At the r2SCAN+U level, WMoO4 (space group Cmmm, No. 65) (at T = 300 K) shows a median phonon group velocity (heat-carrying modes, minimum-κ direction) of 2.4 km/s and a median phonon scattering time for heat-carrying modes in the direction of poorest heat conduction of 20 ps. At the r²SCAN level, BaMnRhO6 (space group P312) (at 600 K) shows a median phonon group velocity (heat-carrying modes, minimum-κ direction) of 1.9 km/s and a median phonon scattering time for heat-carrying modes in the direction of poorest heat conduction of 5.2 ps. According to r2SCAN+rVV10, cadmium chloride (CdCl2) (space group R-3m, No. 166) (at T = 300 K) has a median velocity of phonons carrying heat along the best-conducting direction of 1.7 km/s and a median lifetime of heat-carrying phonons along the direction of highest thermal conductivity of 6.9 ps. According to r²SCAN, CuAu2F8 (space group P21/c) (at 300 K) has a median velocity of phonons carrying heat along the best-conducting direction of 1.3 km/s and a median lifetime of heat-carrying phonons along the direction of highest thermal conductivity of 7.4 ps. At the r2SCAN+rVV10 level, CrGeS3 (space group P2_1/m, No. 11) (at T = 300 K) shows a median velocity of phonons carrying heat along the best-conducting direction of 2.6 km/s and a median lifetime of heat-carrying phonons along the direction of highest thermal conductivity of 8.8 ps. At the r2SCAN+U level, Cu2NiSnO4 (space group P2/m, No. 10) (at T = 600 K) shows a median phonon group velocity (heat-carrying modes, minimum-κ direction) of 2.1 km/s and a median phonon scattering time for heat-carrying modes in the direction of poorest heat conduction of 16 ps. At the r²SCAN level, La3AgSiS7 (space group P6_3, No. 173) (at T = 300 K) shows a median phonon group velocity (heat-carrying modes, minimum-κ direction) of 1.8 km/s and a median phonon scattering time for heat-carrying modes in the direction of poorest heat conduction of 17 ps. According to r2SCAN+U, MgMn3O7 (space group R-3, No. 148) (at T = 300 K) has a median velocity of phonons carrying heat along the best-conducting direction of 4.1 km/s and a median lifetime of heat-carrying phonons along the direction of highest thermal conductivity of 27 ps. At the r²SCAN level, TlSe-type KInS2 (space group I4/mcm, No. 140) (at T = 300 K) shows a median velocity of phonons carrying heat along the best-conducting direction of 2.8 km/s and a median lifetime of heat-carrying phonons along the direction of highest thermal conductivity of 7.4 ps. According to r2SCAN+rVV10, 1T-SiTe2 (space group P-3m1) (at 300 K) has a median phonon group velocity (heat-carrying modes, minimum-κ direction) of 1.4 km/s and a median phonon scattering time for heat-carrying modes in the direction of poorest heat conduction of 87 ps. According to r²SCAN, K2PtS2 (space group Immm, No. 71) (at T = 600 K) has a median phonon group velocity (heat-carrying modes, minimum-κ direction) of 1.4 km/s and a median phonon scattering time for heat-carrying modes in the direction of poorest heat conduction of 6.0 ps. According to r2SCAN+rVV10, RbCaAs (space group P4/nmm) (at 300 K) has a median velocity of phonons carrying heat along the best-conducting direction of 1.4 km/s and a median lifetime of heat-carrying phonons along the direction of highest thermal conductivity of 3.3 ps.